Simulation summary

compound, method, remark, ΔrH(298 K) [kJ mol⁻¹]
gas-phase reaction WOI4 → WI4 + O, optB88-vdW//PBE0-D3(BJ), not checked against measurements, 609.4